Within r²SCAN+rVV10, tetragonal (P42/nmc) ZrO$_{2}$ with uncompensated O vacancies on 3.12% of the O sites (coherent with the polar phase's (111) plane at 0% biaxial strain, in its own energetically preferred orientation, Zr$_{32}$O$_{62}$ simulation cell) is found to have a crystallographic density of 6.055 g/cm3 and an effective polar phonon frequency ω$_{eff}$ of 213 cm⁻¹.

Palladium atoms randomly occupying silicon lattice sites in palladium silicide (Pd$_{2}$Si) (space group P$\bar{6}$2m, hexagonal) (concentration 10% on the silicon sublattice, 3.2 per 100 sites overall) was studied in DFT-PBEsol (remark: many defects may have changed form on relaxing), where its volumetric mass density equals 9.77 g/cm3 and its (V − V$_{perfect}$)/V$_{perfect}$ at equal number of lattice sites (uncertainty ≥ 0.5 pp) equals 1.4 %.

Within rev-vdW-DF2, bulk solid Hf(C$_{5}$H$_{5}$)$_{2}$Cl$_{2}$ (hypothetical molecular crystal built by substitution into the Zr analogue's structure, P$\bar{1}$, 4 f.u. per primitive cell) is found to have a dens. of 2.441 g/cm3 and a lowest Γ-point optical phonon wavenumber of 22 cm⁻¹.

Within RPBE on rescaled r²SCAN cells, amorphous Ti$_{60}$Ni$_{40}$ (nonmagnetic calculation) (remark: not checked against measurements; a learned potential made the glass) is found to have a mass-to-volume ratio of 5.79 g/cm3.

solid Mg(C13H25N2)2 (C13H25N2 has SMILES CC(=CC(C)=NC(C)(C)C)[N-]C(C)(C)C) (molecular crystal, space group P21/c, 4 formula units per primitive cell) was studied in rev-vdW-DF2, where its dens. equals 1.098 g/cm3 and its unit-cell length along the unique axis equals 17.227 angstrom.

polar orthorhombic (Pca21) HfO$_{2}$ with In on 12.5% of the cation sites and compensating vacancies on 3.12% of the O sites (relaxed lattice parameters and positions (zero stress), one Hf$_{28}$In$_{4}$O$_{62}$ SQS, no configurational averaging) was studied in r²SCAN+rVV10, where its crystallographic density equals 10.010 g/cm3 and its effective polar phonon frequency ω$_{eff}$ equals 301 cm⁻¹.

Ce-doped t-Hf$_{0.5}$Zr$_{0.5}$O$_{2}$ (P42/nmc, 6.25% Ce on cation sites) (on a (111) polar-phase template at +1% epitaxial strain, in its own energetically favored orientation, one Hf$_{15}$Zr$_{15}$Ce$_{2}$O$_{64}$ quasirandom configuration) was studied in r²SCAN+rVV10, where its crystallographic density equals 8.158 g/cm3 and its effective polar phonon frequency ω$_{eff}$ equals 152 cm⁻¹.

Within r²SCAN+rVV10, Mg-Ta co-doped m-ZrO$_{2}$ (P21/c), 3.12 cat% Mg and 6.25 cat% Ta (relaxed lattice parameters and positions (zero stress), one Zr$_{29}$Ta$_{2}$MgO$_{64}$ SQS, no configurational averaging) is found to have a crystallographic density of 6.059 g/cm3 and an effective polar phonon frequency ω$_{eff}$ of 345 cm⁻¹.

Within r²SCAN+rVV10, wurtzite-type AlN with calcium substituted on 16.7% and hafnium on 16.7% of the cation sites (relaxed lattice parameters and positions (zero stress), one Al$_{32}$Ca$_{8}$Hf$_{8}$N$_{48}$ SQS, no configurational averaging) is found to have a crystallographic density of 4.693 g/cm3, an effective frequency of polar phonons polarised perpendicular to c of 564 cm⁻¹ and an effective polar phonon frequency along c of 471 cm⁻¹.

solid W(C3H5N)(MeCN)Cl4 (C3H5N has SMILES C=CC[N-2]) (molecular crystal, space group P21, 2 formula units per primitive cell, an ordered model of a disordered crystal) was studied in rev-vdW-DF2, where its dens. equals 2.555 g/cm3, its unit-cell length along the unique axis equals 7.420 angstrom and its lowest Γ-point optical phonon wavenumber equals 20 cm⁻¹.

Within r²SCAN+rVV10, wurtzite AlN with Gd on 33.3% of the cation sites ((0001) film at -1% biaxial strain, one quasi-random Al32Gd16N48 cell) is found to have a crystallographic density of 5.566 g/cm3, an effective frequency of polar phonons polarised perpendicular to c of 530 cm⁻¹ and an effective polar phonon frequency along c of 459 cm⁻¹.

Within r²SCAN+rVV10, La-Nb co-doped m-Hf$_{0.5}$Zr$_{0.5}$O$_{2}$ (P21/c), 12.5 cat% La and 12.5 cat% Nb (relaxed lattice parameters and positions (zero stress), one Hf$_{12}$Zr$_{12}$La$_{4}$Nb$_{4}$O$_{64}$ SQS, no configurational averaging) (remark: the monoclinic phase is strongly distorted) is found to have a crystallographic density of 7.458 g/cm3 and an effective polar phonon frequency ω$_{eff}$ of 300 cm⁻¹.

solid Mo(C12H18)(CO)3 (C12H18 has SMILES Cc1c(C)c(C)c(C)c(C)c1C) (molecular crystal, space group Pbca, 8 formula units per primitive cell, hypothetical packing copied from the Cr analogue) was studied in rev-vdW-DF2, where its dens. equals 1.618 g/cm3, its shortest lattice parameter equals 13.563 angstrom, its second-largest lattice constant equals 13.643 angstrom and its largest unit cell dimension equals 15.187 angstrom.

solid Ga2(C5H9O2)2(Et)4 (C5H9O2 has SMILES [O-]CC1CCCO1) (hypothetical molecular crystal built by substitution into the Al analogue's structure, P21/c, 4 f.u. per primitive cell) was studied in rev-vdW-DF2, where its dens. equals 1.395 g/cm3 and its unit-cell length along the unique axis equals 7.970 angstrom.

Within r²SCAN+rVV10, the tetragonal (P42/nmc) phase of ZrO$_{2}$ doped with Nd on 12.5% of cation sites, with 3.12% of the O sites vacant for charge compensation (relaxed lattice parameters and positions (zero stress), one Zr$_{28}$Nd$_{4}$O$_{62}$ SQS, no configurational averaging) is found to have a crystallographic density of 6.223 g/cm3 and an effective polar phonon frequency ω$_{eff}$ of 243 cm⁻¹.

HfO$_{2}$ in the tetragonal P42/nmc phase with 12.5% indium and 12.5% tantalum substitution on the cation sublattice (relaxed lattice parameters and positions (zero stress), one Hf$_{24}$In$_{4}$Ta$_{4}$O$_{64}$ SQS, no configurational averaging) was studied in r²SCAN+rVV10 (remark: the tetragonal cell is distorted, and is tetragonal only on average), where its crystallographic density equals 10.072 g/cm3 and its effective polar phonon frequency ω$_{eff}$ equals 176 cm⁻¹.

wurtzite-type AlN with zinc substituted on 8.33% and vanadium on 4.17% of the cation sites (relaxed lattice parameters and positions (zero stress), one Al$_{42}$Zn$_{4}$V$_{2}$N$_{48}$ SQS, no configurational averaging) was studied in r²SCAN+rVV10, where its crystallographic density equals 3.564 g/cm3, its effective frequency of polar phonons polarised perpendicular to c equals 643 cm⁻¹ and its effective polar phonon frequency along c equals 588 cm⁻¹.

polar orthorhombic (Pca21) ZrO$_{2}$ with Pb on 6.25% of the cation sites and compensating vacancies on 3.12% of the O sites (relaxed lattice parameters and positions (zero stress), one Zr$_{30}$Pb$_{2}$O$_{62}$ SQS, no configurational averaging) was studied in r²SCAN+rVV10, where its crystallographic density equals 6.274 g/cm3 and its effective polar phonon frequency ω$_{eff}$ equals 295 cm⁻¹.

Randomly placed S atoms on N sites in Ta2N (space group P-3m1) (3.0 per 100 lattice sites, or 9% of the N sites) was studied in DFT-PBEsol, where its volumetric mass density equals 15.5 g/cm3 and its (V − V$_{perfect}$)/V$_{perfect}$ at equal number of lattice sites (uncertainty ≥ 0.5 pp) equals 2.2 %.

Within r²SCAN+rVV10, polar orthorhombic (Pca21) ZrO$_{2}$ with Gd on 6.25% of the cation sites and compensating vacancies on 1.56% of the O sites ((111)-oriented film at +2% biaxial strain, single Zr$_{30}$Gd$_{2}$O$_{63}$ special quasirandom structure) is found to have a crystallographic density of 5.990 g/cm3 and an effective polar phonon frequency ω$_{eff}$ of 257 cm⁻¹.

tetragonal (P42/nmc) ZrO2 with Nb on 3.12% of the cation sites and N on 1.56% of the anion sites (stress-free, one quasi-random Zr31NbO63N cell) was studied in r²SCAN+rVV10, where its crystallographic density equals 6.095 g/cm3 and its effective polar phonon frequency ω$_{eff}$ equals 211 cm⁻¹.

tetragonal (P42/nmc) ZrO2 with Lu on 6.25% of the cation sites and compensating vacancies on 1.56% of the O sites (clamped to the polar phase's (001) plane at 0% biaxial strain, in its own lowest orientation, one quasi-random Zr30Lu2O63 cell) was studied in r²SCAN+rVV10, where its crystallographic density equals 6.248 g/cm3 and its effective polar phonon frequency ω$_{eff}$ equals 212 cm⁻¹.

Within rev-vdW-DF2, solid Ru(C9H12)(C6H10)(CO) (C9H12 has SMILES C1=CC2CC=CC(C1)C2, C6H10 has SMILES C=C(C)C(=C)C) (molecular crystal, space group P-1, 2 formula units per primitive cell) is found to have a dens. of 1.654 g/cm3.

Within r²SCAN+rVV10, polar orthorhombic (Pca21) HfO$_{2}$ with Al on 6.25% of the cation sites and compensating vacancies on 1.56% of the O sites (relaxed lattice parameters and positions (zero stress), one Hf$_{30}$Al$_{2}$O$_{63}$ SQS, no configurational averaging) is found to have a crystallographic density of 10.138 g/cm3 and an effective polar phonon frequency ω$_{eff}$ of 290 cm⁻¹.

Randomly placed Al atoms on Sc sites in Al2Sc (space group Fd-3m) (5.9 per 100 lattice sites, or 18% of the Sc sites) was studied in DFT-PBEsol, where its volumetric mass density equals 3.00 g/cm3 and its (V − V$_{perfect}$)/V$_{perfect}$ at equal number of lattice sites (uncertainty ≥ 0.5 pp) equals -1.0 %.

Within r²SCAN+rVV10, monoclinic (P21/c) Hf0.25Zr0.75O2 with uncompensated vacancies on 3.12% of the O sites (stress-free, one quasi-random Zr24Hf8O62 cell) is found to have a crystallographic density of 6.884 g/cm3 and an effective polar phonon frequency ω$_{eff}$ of 354 cm⁻¹.

Within r²SCAN+rVV10, P21/c Hf$_{0.5}$Zr$_{0.5}$O$_{2}$ with 3.12% of the cations replaced by Ba, charge-balanced by O vacancies at 1.56% site concentration (on a (111) polar-phase template at 0% epitaxial strain, in its own energetically favored orientation, one Zr$_{16}$Hf$_{15}$BaO$_{63}$ quasirandom configuration) (remark: the monoclinic phase is strongly distorted) is found to have a crystallographic density of 7.694 g/cm3 and an effective polar phonon frequency ω$_{eff}$ of 273 cm⁻¹.

Silicon atoms randomly occupying hafnium lattice sites in hafnium silicide (HfSi) (space group Pnma, orthorhombic) (concentration 12% on the hafnium sublattice, 6.2 per 100 sites overall) was studied in DFT-PBEsol (remark: many defects may have changed form on relaxing; not fully relaxed), where its volumetric mass density equals 9.35 g/cm3 and its (V − V$_{perfect}$)/V$_{perfect}$ at equal number of lattice sites (uncertainty ≥ 0.5 pp) equals 0.0 %.

Within rev-vdW-DF2, solid iridium acetylacetonate (Ir(acac)3) (hypothetical molecular crystal built by substitution into the Cr analogue's structure, P21/c, 4 f.u. per primitive cell) is found to have a dens. of 2.024 g/cm3, a unit-cell length along the unique axis of 7.390 angstrom and a lowest Γ-point optical phonon wavenumber of 16 cm⁻¹.

Within r²SCAN+rVV10, polar orthorhombic (Pca21) ZrO2 with La on 12.5% of the cation sites, Ce on 6.25% of the cation sites and compensating vacancies on 3.12% of the O sites (stress-free, one quasi-random Zr26La4Ce2O62 cell) (remark: the polar phase is strongly distorted) is found to have a crystallographic density of 6.119 g/cm3 and an effective polar phonon frequency ω$_{eff}$ of 266 cm⁻¹.

tetragonal (P42/nmc) Hf$_{0.5}$Zr$_{0.5}$O$_{2}$ with uncompensated O vacancies on 1.56% of the O sites (on a (111) polar-phase template at 0% epitaxial strain, in its own energetically favored orientation, one Hf$_{16}$Zr$_{16}$O$_{63}$ quasirandom configuration) was studied in r²SCAN+rVV10, where its crystallographic density equals 8.315 g/cm3 and its effective polar phonon frequency ω$_{eff}$ equals 178 cm⁻¹.

Within r²SCAN+rVV10, Zn-Mo co-doped m-ZrO$_{2}$ (P21/c), 3.12 cat% Zn and 3.12 cat% Mo (relaxed lattice parameters and positions (zero stress), one Zr$_{30}$ZnMoO$_{64}$ SQS, no configurational averaging) is found to have a crystallographic density of 5.846 g/cm3 and an effective polar phonon frequency ω$_{eff}$ of 341 cm⁻¹.